First-principles data

When the (100) surface of CaPd2InGa (space group P4/nmm) (8.7 Å film) is calculated with HSEsol, the work function is 3.9 eV.

We ran r²SCAN+D4 on tellurium-site iodine (3-fold site) in BiTeO4 (space group P1) (substituted fraction x = 1/8) (remark: doubtful) and found that its net spin moment of the cell is 0.333 μB and its largest spin moment on one atom is 0.052 μB.

When copper-site cobalt (next to 3 Au, 5 In and 6 Ni) in Ni5AuCu2In4 (space group P3m1) (substituted fraction x = 1/6) is calculated with r²SCAN+rVV10, the density of states within about 0.4 eV of the Fermi level is 0.511 states/eV per atom, the spin polarisation near the Fermi level is -8.19 % and the largest spin moment on one atom is 1.845 μB.

When HfGe2BiO8 (space group I-4m2) is calculated with GGA-PBEsol, the formation energy is -2.0 eV per atom.

We ran rev-vdW-DF2 on ordered Bi3Te1.5S2.5 (space group Cm) and found that its volume is 29 Å³ per atom.

When Mg2CdS3 (space group Fdd2) is calculated with HSE, the calculated band gap is 3.6 eV.

We ran r²SCAN+rVV10 on a neutral bromine vacancy in ZrBr2I2 (space group P-1) (supercell of 30 atoms) and found that its net spin moment of the cell is 1 μB and its largest spin moment on one atom is 0.328 μB.

When copper-site manganese (site 1 of 4) in Ag3Cu7 (space group R-3m) (14.3% Mn doping) is calculated with r²SCAN (remark: doubtful), the lattice constant c is 64.08 Å.

When a neutral Ga interstitial in InGa2As3 (space group P-4m2) (24-atom cell, from the pure elements) is calculated with PBEsol+D3 (remark: doubtful: it includes the strain energy of another functional's geometry), the formation energy is 2.3 eV.

We ran HSEsol on the (010) facet of Pb3SSe2 (space group P21/m) (8.5 Å thick film) and found that its calculated band gap is 1.8 eV.

When a (010)-oriented slab of Au4AgSn (thickness t ≈ 13 Å (ordered-cell indices), Co substitution at the outermost Au sites) is calculated with GGA-PBEsol, the density of states within about 0.2 eV of the Fermi level is 0.919 states/eV per atom, the spin polarisation near the Fermi level is -63.13 % and the largest spin moment on one atom is 1.468 μB.

When Hf3TiS6Se2 (space group Cm) is calculated with HSE06+D3, the mean spacing of the layers is 6.091 Å.